Calculated properties

Within LDA, Nb2 Ta1 Ti1 (space group No. 216) is found to have an E_form of 0.03 eV/atom. CuAu2AsS4 (space group I-42m) was studied in HSE06, where its E_form equals -0.02 eV/atom. Within PBEsol, C1 Ga1 Nb1 Ti1 (space group No. 164) is found to have an E_form of -0.73 eV/atom. Within LDA, As4 Zr3 (space group No. 220) (remark: doubtful: it includes the strain energy of another functional's geometry) is found to have an E_form of -1.02 eV/atom. Within HSE06, Ag1 Ir1 Pt2 (space group No. 47) is found to have an E_form of 0.15 eV/atom. Within HSE06, ScSbSe (space group P4/nmm) is found to have an E_form of -1.22 eV/atom. Ag1 Au1 Mg1 Y1 (space group No. 216) was studied in HSE06 (remark: doubtful: it includes the strain energy of another functional's geometry), where its E_form equals -0.56 eV/atom. MoAu3Zn2 (space group P4/mmm) was studied in HSE06 (remark: doubtful: it includes the strain energy of another functional's geometry), where its E_form equals -0.01 eV/atom.